Computed values

Calculations on the initial uptake of tricarbonyl(trimethylenemethane)ruthenium after the inhibitor bis(dimethylamino)dimethylsilane (100 Pa; a layer with a one-molecule gap in each cell wherever it stays) on bare TiN(100) compared with a-Si₃N₄ terminated by 4.3 NH₂ and 4.3 NH groups per nm² (precursor partial pressure 10 Pa) with transition-state theory on r2SCAN+rVV10 (no better than guessing on published processes) (remark: this method missed its lab check on sticking probabilities; first steps on ideal surfaces, not a film's selectivity; one patch of a glass that a learned potential made; the limits are for a further step that takes 1 s or no time; the slab has a lower form; this approach missed its lab check on selectivity) yield a log₁₀ of uptake rate on TiN(100) over Si₃N₄ (lower limit, 350 °C) of 2.3 and an upper limit of log10 of the uptake rate on TiN(100) over that on Si₃N₄ at 350 °C of 12.1.